DFT results

monoclinic AlAs$_{4}$GaIn$_{4}$Sb$_{2}$ (C2)
functional: PET-MAD-S 1.6+D3(BJ) (machine-learned potential)
shear modulus (Hill average): 26.14 GPa
Young's modulus (Hill average): 67.72 GPa
highest zone-centre vibration of the computed cell: 318.3 cm⁻¹
energy of mixing from In2AlAs2Sb and In2GaAs2Sb in the Imm2 structure: 0.968 meV/atom

Ba2ZrSnO6 (P4/mmm)
functional: SevenNet-0 (machine-learned potential)
shear modulus (Hill average): 84.95 GPa
Young's modulus (Hill average): 213.5 GPa
highest zone-centre vibration of the computed cell: 708.0 cm⁻¹

orthorhombic Al$_{2}$MgO$_{8}$Sc$_{2}$Zn (Imm2)
functional: rigid-ion Morse (force field)
shear modulus (Hill average): 79.33 GPa
Young's modulus (Hill average): 208.5 GPa
highest zone-centre vibration of the computed cell: 850.7 cm⁻¹
energy of mixing from ScZnAlO4 and ScMgAlO4 in the Imma structure: 0.096 meV/atom

BiSbSe2Te (C2/m)
functional: SevenNet-0+D3(BJ) (machine-learned potential)
shear modulus (Hill average): 14.17 GPa
Young's modulus (Hill average): 38.42 GPa
Poisson's ratio (Hill average): 0.355

tetragonal CrN$_{2}$Ti (P4/mmm)
functional: PET-OMat-S (machine-learned potential)
shear modulus (Hill average): 132.7 GPa
Young's modulus (Hill average): 329.8 GPa
elastic constant C11: 371.3 GPa
elastic constant C12: 169.0 GPa
elastic constant C13: 90.84 GPa
elastic constant C33: 480.1 GPa

rhombohedral Al$_{2}$GaO$_{6}$Sc (R3)
functional: LDA
shear modulus (Hill average): 110.8 GPa
Young's modulus (Hill average): 286.4 GPa
highest zone-centre vibration of the computed cell: 711.0 cm⁻¹
energy of mixing from GaAlO3 and ScAlO3 in the R-3 structure: 9.360 meV/atom
Poisson's ratio (Hill average): 0.292
longitudinal speed of sound in a polycrystal: 8.963 km/s

tetragonal O$_{4}$RuTi (I4$_{1}$md)
functional: MACE-MPA-0 (machine-learned potential)
shear modulus (Hill average): 75.29 GPa
Young's modulus (Hill average): 202.6 GPa
elastic constant C11: 389.8 GPa
elastic constant C12: 86.03 GPa
elastic constant C13: 173.7 GPa
elastic constant C33: 322.7 GPa

CsK3Pt2C4 (P3m1)
functional: GGA-PBE
shear modulus (Hill average): 16.01 GPa
Young's modulus (Hill average): 41.98 GPa
highest zone-centre vibration of the computed cell: 1828 cm⁻¹